Computed values

Within r²SCAN, CdZn2Hg3S3Se3 [P31m] is found to have a cell volume per atom of 25.3 A^3/atom.

Within LDA, GaInZnTe4 [I-4] is found to have a formation energy per atom of -0.33 eV/atom.

Within PET-OMAD-S+D3(BJ) (machine-learned potential), zinc-blende ZnS [F-43m] is found to have a K0 of 81 GPa. As measured, it has a bulk modulus of 77.1 GPa (sphalerite, 298 K, adiabatic, from single-crystal constants).

Within rev-vdW-DF2, a neutral Te-site vacancy in MoTaS2Te2 [P-6m2] (24-atom cell) is found to have an average outward relaxation of the first-neighbor shell around the defect of -0.203 angstrom and a largest displacement magnitude among host-lattice atoms of 0.263 angstrom.

Neutral antisite Al on the In sublattice (site 1 of 2) in AlGaIn2N4 [I-4] (32-atom cell, from the pure elements) was studied in GGA-PBE (remark: doubtful: it includes the strain energy of another functional's geometry), where its defect formation energy equals -2.91 eV.

A freestanding sheet of MoWS4 was studied in revPBE, where its formation energy per atom equals -0.85 eV/atom.

The (010) facet of WTa [Cmme] (11.5 Å film) was studied in EAM (force field), where its surface energy σ equals 2.24 J/m2.

The (100) facet of NbVO4 [P-42_1m] (4.7 Å film) was studied in LDA (remark: doubtful: it includes the strain energy of another functional's geometry), where its surface energy σ equals 1.47 J/m2.